DFT results

Ga2B3N3P2 (space group I-4m2, #119); r2SCAN; D_calc 4.458 g/cm³; average nearest-neighbour interatomic distance 1.808 Å; lattice constant a 3.013 Å; lattice parameter c 22.64 Å; mean Ga-site bond distance (CN = 2) 1.935 Å
Fe5Mn6Ge (space group Immm); r2SCAN; D_calc 6.990 g/cm³; average nearest-neighbour interatomic distance 2.596 Å; lattice constant a 3.809 Å; b-axis length 7.408 Å; lattice parameter c 11.47 Å; mean Mn-site bond distance (CN = 12) 2.674 Å
Cr3Mo3Ge2 (space group R32); r2SCAN; D_calc 9.084 g/cm³; average nearest-neighbour interatomic distance 2.435 Å; lattice constant a 6.735 Å; lattice parameter c 8.224 Å; mean Mo-site bond distance (CN = 14) 2.768 Å
Mg2CuAlTe4 (space group I-42m); PBEsol; D_calc 4.502 g/cm³; average nearest-neighbour interatomic distance 2.638 Å; lattice constant a 6.178 Å; lattice parameter c 12.55 Å; mean Cu-site bond distance (CN = 4) 2.585 Å
CuAlS2 (copper aluminium disulphide) (space group Pmn21, #31); r2SCAN; D_calc 3.472 g/cm³; average nearest-neighbour interatomic distance 2.220 Å; vs lab value: CuAlS2 (chalcopyrite, I-42d): density 3.47 g/cm³
Pd3In4 (space group C2/m, #12); r2SCAN; D_calc 8.905 g/cm³; average nearest-neighbour interatomic distance 2.729 Å; lattice constant a 12.91 Å; b-axis length 4.284 Å; lattice parameter c 5.443 Å; lattice angle β of the conventional cell 105.4 deg
Ta2Hf3CrN6 (space group C2/m); r2SCAN; D_calc 13.02 g/cm³; average nearest-neighbour interatomic distance 2.174 Å; lattice constant a 15.39 Å; b-axis length 3.023 Å; lattice parameter c 5.663 Å; lattice angle β of the conventional cell 90.22 deg
MoW3S7Se (space group P3m1, #156); r2SCAN+D3(BJ); D_calc 7.214 g/cm³; average nearest-neighbour interatomic distance 2.415 Å; lattice constant a 3.185 Å; lattice parameter c 24.92 Å; mean Mo-site bond distance (CN = 6) 2.404 Å
AgAlZrTe4 (space group I-4, #82); r2SCAN; D_calc 4.999 g/cm³; average nearest-neighbour interatomic distance 2.677 Å; lattice constant a 6.354 Å; lattice parameter c 12.12 Å; mean Zr-site bond distance (CN = 4) 2.766 Å
Zr3SSe3Te2 (space group Cm); rev-vdW-DF2; D_calc 5.542 g/cm³; average nearest-neighbour interatomic distance 2.688 Å; lattice constant a 14.28 Å; b-axis length 3.794 Å; lattice parameter c 9.231 Å; lattice angle β of the conventional cell 107.0 deg
MgZrTe2 (space group P63/mmc, #194); r2SCAN; D_calc 6.077 g/cm³; average nearest-neighbour interatomic distance 2.928 Å; lattice constant a 4.065 Å; lattice parameter c 14.16 Å; mean Te-site bond distance (CN = 6) 2.940 Å
bcc molybdenum, -2.4% uniaxial strain along [001]; r2SCAN; D_calc 10.29 g/cm³; average nearest-neighbour interatomic distance 2.721 Å; smallest first-neighbour distance of molybdenum 2.721 Å; longest Mo bond length in the first coordination shell 2.721 Å; strain averaged over the two transverse directions 0.616 %; vs lab value: unstrained Mo (bcc, Im-3m): density 10.2 g/cm³ (298 K)
LaZn2In (space group Pmma, #51); r2SCAN; D_calc 7.167 g/cm³; average nearest-neighbour interatomic distance 2.802 Å; lattice constant a 5.373 Å; b-axis length 4.280 Å; lattice parameter c 7.748 Å; minimum In–neighbor distance d_min 2.860 Å
ScY2Ga2N5 (space group Imm2); PBEsol; D_calc 4.991 g/cm³; average nearest-neighbour interatomic distance 2.068 Å; lattice constant a 3.445 Å; b-axis length 3.454 Å; lattice parameter c 24.17 Å; mean Y-site bond distance (CN = 4) 2.215 Å
C4H12Br4FeP (space group F-43m), +1% biaxial strain in the (001) plane; r2SCAN+D3(BJ); D_calc 2.297 g/cm³; average nearest-neighbour interatomic distance 1.407 Å; smallest first-neighbour distance of carbon 1.090 Å; longest C bond length in the first coordination shell 1.090 Å; strain along the (001) plane normal -0.583 %
LaSeCl (space group Pmmn, #59); r2SCAN+D3(BJ); D_calc 4.787 g/cm³; average nearest-neighbour interatomic distance 2.953 Å; lattice constant a 4.723 Å; b-axis length 5.243 Å; lattice parameter c 7.096 Å; mean La-site bond distance (CN = 6) 2.969 Å
MgMn2O4 (space group Cmcm); r2SCAN; D_calc 4.892 g/cm³; average nearest-neighbour interatomic distance 1.972 Å; lattice constant a 2.918 Å; b-axis length 9.669 Å; lattice parameter c 9.539 Å; mean Mn-site bond distance (CN = 6) 2.023 Å
Mg4PdCu2 (space group R-3m, #166); r2SCAN; D_calc 4.557 g/cm³; average nearest-neighbour interatomic distance 2.677 Å; lattice constant a 4.423 Å; lattice parameter c 21.34 Å; mean Cu-site bond distance (CN = 11) 2.794 Å
MgNi2O3 (space group Immm, #71); r2SCAN; D_calc 5.732 g/cm³; average nearest-neighbour interatomic distance 2.087 Å; lattice constant a 2.968 Å; b-axis length 4.188 Å; lattice parameter c 8.843 Å; mean Ni-site bond distance (CN = 4) 2.089 Å
Bi2Sb2O3 (space group R-3m); rev-vdW-DF2; D_calc 8.143 g/cm³; average nearest-neighbour interatomic distance 2.528 Å; lattice constant a 3.757 Å; lattice parameter c 35.50 Å; average first-shell bond length around the O site 2.492 Å
Cs2BaGe2Te4 (space group C2/m, #12); HSE06; D_calc 4.818 g/cm³; average nearest-neighbour interatomic distance 3.070 Å; lattice constant a 19.39 Å; b-axis length 4.397 Å; lattice parameter c 9.668 Å; lattice angle β of the conventional cell 117.7 deg
SrMgLiSi2 (space group P42/mmc); PBEsol; D_calc 2.747 g/cm³; average nearest-neighbour interatomic distance 2.683 Å; lattice constant a 4.360 Å; lattice parameter c 11.13 Å; mean Li-site bond distance (CN = 4) 2.709 Å
AgNi3Cu3Al (space group R3m, #160); r2SCAN; D_calc 8.674 g/cm³; average nearest-neighbour interatomic distance 2.423 Å; lattice constant a 4.067 Å; lattice parameter c 20.11 Å; mean Ag-site bond distance (CN = 14) 2.688 Å
Pb5BeS3Se3 (space group P3m1); r2SCAN; D_calc 5.977 g/cm³; average nearest-neighbour interatomic distance 2.632 Å; lattice constant a 3.957 Å; lattice parameter c 28.23 Å; mean Pb-site bond distance (CN = 4) 2.953 Å
ordered Hg0.75Mg0.25S (space group Amm2, #38); PBEsol; D_calc 6.329 g/cm³; average nearest-neighbour interatomic distance 2.502 Å; lattice constant a 4.141 Å; b-axis length 8.239 Å; lattice parameter c 11.60 Å; mean Mg-site bond distance (CN = 4) 2.466 Å
Ru5Si3 (space group Cmmm, #65); r2SCAN; D_calc 9.483 g/cm³; average nearest-neighbour interatomic distance 2.518 Å; lattice constant a 6.097 Å; b-axis length 8.305 Å; lattice parameter c 4.078 Å; average first-shell bond length around the Ru site 2.681 Å
AgPS3 (space group Immm); HSE06; D_calc 2.889 g/cm³; average nearest-neighbour interatomic distance 2.162 Å; lattice constant a 7.176 Å; b-axis length 8.524 Å; lattice parameter c 8.833 Å; mean Ag-site bond distance (CN = 13) 3.508 Å
PbO (plumbous oxide) (space group Amm2, #38); r2SCAN; D_calc 7.336 g/cm³; average nearest-neighbour interatomic distance 2.269 Å; lattice constant a 3.625 Å; b-axis length 10.04 Å; average first-shell bond length around the O site 2.461 Å; vs lab value: PbO (phase not stated): density 9.53 g/cm³
PbTa5C3Ge3 (space group P3m1, #156); r2SCAN; D_calc 10.34 g/cm³; average nearest-neighbour interatomic distance 2.277 Å; lattice constant a 3.254 Å; lattice parameter c 23.92 Å; average first-shell bond length around the Ta site 2.038 Å
WTaSi4C6 (space group P3m1, #156); r2SCAN; D_calc 6.653 g/cm³; average nearest-neighbour interatomic distance 1.921 Å; lattice constant a 3.128 Å; lattice parameter c 16.18 Å; mean Ta-site bond distance (CN = 4) 2.070 Å
Rb2KNaCu2Sb2 (space group Pm); HSE06; D_calc 3.770 g/cm³; average nearest-neighbour interatomic distance 3.029 Å; lattice constant a 6.499 Å; b-axis length 6.171 Å; lattice parameter c 6.864 Å; lattice angle β of the conventional cell 105.0 deg
PbSe (lead monoselenide) (space group P63mc, #186); rev-vdW-DF2; D_calc 7.433 g/cm³; average nearest-neighbour interatomic distance 2.830 Å; lattice constant a 4.157 Å; lattice parameter c 17.09 Å; mean Pb-site bond distance (CN = 3) 2.830 Å; vs lab value: PbSe (clausthalite, Fm-3m): density 8.1 g/cm³ (288 K)